Computed values

hexagonal La2O3 (space group P-3m1), Hf on La's site next to Y on La's site, charge 0, spin 1/2, about C1 symmetry, nucleus: La with 7 O at 2.34 to 2.67 Å, 6.59 Å from the atom with the most spin | r2SCAN on HSE06 geometries | site spin magnetisation (Voronoi-cell integration): 0.006 electrons
diamond cubic Si (space group Fd-3m), Cl on Si's site, charge 0, spin 1/2, about C1 symmetry, nucleus: Si with 4 Si at 2.35 to 2.36 Å, 6.81 Å from the atom with the most spin | PBEsol on HSE06 geometries (remark: may be spin-contaminated) | site spin magnetisation (Voronoi-cell integration): -0.001 electrons
rutile germanium dioxide (space group P42/mnm, #136), Ru-on-Ge substitution, charge +1, spin 3/2, about D2h symmetry, nucleus: Ge with 6 O at 1.87 to 1.95 Å, 3.48 Å from the atom with the most spin, mean of 4 alike | HSE06 | site spin magnetisation (Voronoi-cell integration): 0.002 electrons | spin-up minus spin-down p occupation in the atom's PAW sphere: 0.001 electrons | d contribution to the site's PAW-sphere spin magnetisation: 0.001 electrons
4H-SiC (space group P63mc), B on C's site next to P on C's site, 4H polytype, charge +1, spin 1/2, on the quasi-cubic site of C and the quasi-cubic site of C, about C1 symmetry, nucleus: Si with 3 C at 1.88 to 1.89 Å and 1 B at 1.94 Å, 1.94 Å from the atom with the most spin, mean of 2 alike | r2SCAN on HSE06 geometries | site spin magnetisation (Voronoi-cell integration): 0.002 electrons
zinc-blende GaP (space group F-43m), Te on P's site next to a vacancy of Ga, charge -1, spin 1/2, about Cs symmetry, nucleus: P with 3 Ga at 2.35 Å, with the most spin | DD-PBE0 on HSE06 geometries | site spin magnetisation (Voronoi-cell integration): 0.562 electrons
bixbyite yttrium oxide, Ge-on-Y substitution paired with a Si-on-Y substitution, charge +1, spin 1/2, on the Y site with 6 O at a mean 2.28 Å and the Y site with 6 O at a mean 2.28 Å, about C1 symmetry, nucleus: Si with 4 O at 1.66 to 1.69 Å, part of the defect, 3.97 Å from the atom with the most spin | DD-PBE0 on HSE06 geometries (remark: this charge is never the stable one) | site spin magnetisation (Voronoi-cell integration): 0.001 electrons
hafnon (hafnium silicate), La-on-Hf substitution paired with an Y-on-Hf substitution, charge 0, spin 1, about C1 symmetry, nucleus: Y with 8 O at 2.19 to 2.60 Å, part of the defect, 5.77 Å from the atom with the most spin | DD-PBE0 on HSE06 geometries (remark: the defect's images may have set the spin's place) | site spin magnetisation (Voronoi-cell integration): -0.004 electrons
monoclinic hafnium oxide (space group P21/c, #14), Sn-on-Hf substitution paired with a Sr-on-Hf substitution, charge -1, spin 1/2, about C1 symmetry, nucleus: Sr with 7 O at 2.27 to 2.52 Å, part of the defect, 4.45 Å from the atom with the most spin | DD-PBE0 on HSE06 geometries (remark: this charge is never the stable one) | site spin magnetisation (Voronoi-cell integration): 0.012 electrons
rutile tin dioxide (space group P42/mnm, #136), Ga-on-Sn substitution paired with a Nb-on-Sn substitution, charge +1, spin 1/2, about Cs symmetry, nucleus: Sn with 6 O at 2.06 to 2.07 Å, 4.67 Å from the atom with the most spin | HSE06 | site spin magnetisation (Voronoi-cell integration): 0.000 electrons
ordered Hf0.5Zr0.5O2 (space group Pc, #7), F-on-O substitution paired with an Y-on-Hf substitution, polar orthorhombic phase, Hf and Zr in alternate (001) planes, charge +1, spin 1/2, on the O site with 2 Hf and 1 Zr at a mean 2.11 Å, about C1 symmetry, nucleus: Zr with 7 O at 2.09 to 2.26 Å, 2.12 Å from the atom with the most spin | PBEsol on HSE06 geometries (remark: a lower, rearranged state exists) | site spin magnetisation (Voronoi-cell integration): -0.008 electrons
β-silicon nitride (space group P63/m, #176), Ge-on-Si substitution paired with a Ge-on-Si substitution, charge -1, spin 1/2, about C1 symmetry, nucleus: Si with 4 N at 1.65 to 1.74 Å, 3.02 Å from the atom with the most spin | r2SCAN on HSE06 geometries (remark: this charge is never the stable one) | site spin magnetisation (Voronoi-cell integration): 0.030 electrons
α-germanium, substitutional C paired with substitutional S, at the measured lattice, charge +1, spin 1/2, about C3v symmetry, nucleus: Ge with 4 Ge at 2.44 to 2.50 Å, 3.9 Å from the atom with the most spin, mean of 6 alike | r2SCAN on HSE06 geometries | site spin magnetisation (Voronoi-cell integration): 0.009 electrons
beta-gallium oxide (space group C2/m, #12), Re-on-Ga substitution, charge +3, spin 1/2, on the Ga site with 6 O at a mean 2.00 Å, about Cs symmetry, nucleus: Re with 6 O at 1.86 to 2.02 Å, part of the defect and with the most spin | PBEsol on HSE06 geometries | site spin magnetisation (Voronoi-cell integration): 0.669 electrons
monoclinic zirconia (space group P21/c, #14), C-on-O substitution paired with a Ta-on-Zr substitution, charge 0, spin 1/2, on the O site with 4 Zr at a mean 2.21 Å, about C1 symmetry, nucleus: C with 1 Ta at 2.04 Å and 3 Zr at 2.25 to 2.35 Å, part of the defect and with the most spin | r2SCAN on HSE06 geometries (remark: this charge is never the stable one) | site spin magnetisation (Voronoi-cell integration): 0.679 electrons
zinc-blende Si0.5Ge0.5, Sn-on-Ge substitution paired with a Si-site vacancy, an ordered alloy, charge 0, spin 1, about C3v symmetry, nucleus: Sn with 3 Si at 2.69 to 2.70 Å, part of the defect, 3.12 Å from the atom with the most spin | HSE06 (remark: the ground state is unsure; probably depends on the cell's size) | site spin magnetisation (Voronoi-cell integration): -0.018 electrons | s contribution to the site's PAW-sphere spin magnetisation: -0.014 electrons | spin-up minus spin-down p occupation in the atom's PAW sphere: -0.044 electrons | d contribution to the site's PAW-sphere spin magnetisation: 0.031 electrons | N_f↑ − N_f↓ in the atom's PAW sphere: 0.001 electrons
disilicon dinitride oxide (space group Cmc21, #36), Al-on-Si substitution paired with a B-on-Si substitution, charge +1, spin 3/2, about C1 symmetry, nucleus: Si with 1 O at 1.61 Å and 3 N at 1.69 to 1.78 Å, 1.78 Å from the atom with the most spin | PBEsol on HSE06 geometries | site spin magnetisation (Voronoi-cell integration): 0.000 electrons